{"formula": "lithium lanthanum arsenide Li₁₂La₃As₇", "sg": "P1, #1", "xc": "HSE06", "calculated bandgap [eV]": 1.1}
{"formula": "Nb-Fe compound Nb₅Fe₃", "sg": "Im3̄m, #229", "case": "double counting: fixed, bands: pbesol, kelvin: 600", "xc": "PBEsol+DMFT at 600 K with a fixed double counting", "relative DMFT spectral weight of the magnetic ions at the poorer gap edge (taken as 0 for no gap or a gap set by a wide band) [%]": 0.00}
{"formula": "yttrium manganese oxide YMn₃O₅", "sg": "R3m, #160", "xc": "r2SCAN", "E_form [eV/atom]": -2.5}
{"formula": "bismuth iron oxide Bi₄Fe₂O₉", "sg": "Pc, #7", "xc": "r²SCAN+U", "E_form [eV/atom]": -1.4}
{"formula": "GeTaWS₇", "sg": "P1̄, #2", "xc": "r²SCAN+rVV10", "atomic volume [Å^3/atom]": 22}
{"formula": "platinum gold phosphide Pt₄Au₅P", "sg": "Cmmm, #65", "case": "compare: mixture", "xc": "BEEF-vdW", "BEEF-vdW formation energy [eV/atom]": -0.110, "formation energy uncertainty from the BEEF-vdW ensemble [eV/atom]": 0.027, "ensemble spread of the energy of decomposition into competing phases [meV per atom]": 18, "ensemble fraction with E < E(competing-phase mixture) [%]": 21}
{"formula": "lithium copper manganese selenide LiCuMn₃Se₄", "sg": "P4̄3m, #215", "xc": "r2SCAN", "magnetic moment [μ_B/atom]": 0.0}
{"formula": "Ba2ZnCoO4", "sg": "Pmma", "xc": "r²SCAN+U", "calculated Eg (direct) [eV]": 2.50}
{"formula": "Ga3AlAs4", "sg": "I-42m", "xc": "HSE06", "calculated Eg (direct) [eV]": 1.70, "expt.": "Ga0.75Al0.25As (alloy, F-43m): band gap 1.81 eV (film, 300 K, direct, reflectivity)"}
{"formula": "iron gallium germanide FeGaGe₂", "sg": "Cmmm, #65", "xc": "r2SCAN", "density [g/cm3]": 7.04, "energy above the convex hull of competing phases [meV per atom]": 82, "cohesive energy Ec [eV/atom]": 3.79, "Fermi-level density of states [per eV per atom]": 0.30}
{"formula": "Rb6Ba2CaI12", "sg": "R-3", "case": "(11-20) surface", "xc": "r2SCAN", "IP [eV]": 5.6}
{"formula": "chromium selenide CrSe", "sg": "P4/nmm, #129", "xc": "HSE06", "calculated bandgap [eV]": 1.0}